[r2SCAN + spin-orbit coupling] Zn2Ga2O5 [R3m, rhombohedral], n-type carriers: S at carrier concentration 1e+18 cm⁻³ and T = 300 K = -309 uV/K, S at carrier concentration 1e+19 cm⁻³ and T = 300 K = -132 uV/K, S at carrier concentration 1e+20 cm⁻³ and T = 300 K = -35 uV/K
[HSE06 + spin-orbit coupling] Al7S10 [R32], holes: S at carrier concentration 1e+18 cm⁻³ and T = 300 K = 696 uV/K, S at carrier concentration 1e+19 cm⁻³ and T = 300 K = 497 uV/K, S at carrier concentration 1e+20 cm⁻³ and T = 300 K = 297 uV/K, S at carrier concentration 1e+21 cm⁻³ and T = 300 K = 85 uV/K
[DFT (r2SCAN)] KGdP4O12 [C2/c, monoclinic] (remark: without LO-TO splitting): highest phonon wavenumber at q = 0 (without LO–TO splitting) = 1352 1/cm
[DFT (r2SCAN)] Ca10(PO4)6Se [P-3, trigonal]: percentage change in lattice constant a for a volume change of 1% = 0.40, percentage change in lattice constant c for a volume change of 1% = 0.19
[r2SCAN + spin-orbit coupling] Ca3WO6 [C2/m, monoclinic], hole-type charge carriers (remark: The holes are so heavy that they may hop rather than move in bands, which the calculation assumes): S at carrier concentration 1e+18 cm⁻³ and T = 300 K = 815 uV/K, S at carrier concentration 1e+19 cm⁻³ and T = 300 K = 617 uV/K, S at carrier concentration 1e+20 cm⁻³ and T = 300 K = 418 uV/K, S at carrier concentration 1e+21 cm⁻³ and T = 300 K = 220 uV/K
[DFT (r2SCAN)] FeAl6 [Cmcm, orthorhombic]: resistivity ρa at T = 300 K = 120 uOhm cm, resistivity ρb at T = 300 K = 26 uOhm cm, resistivity ρc at T = 300 K = 38 uOhm cm
[DFT-PBEsol] Ni3Pt [I4/mmm, tetragonal]: resistivity ρ at 300 K = 3.7 uOhm cm
[DFT (r2SCAN)] Ag2ScInO4 [P-3m1, trigonal]: volume = 14.3 A^3/atom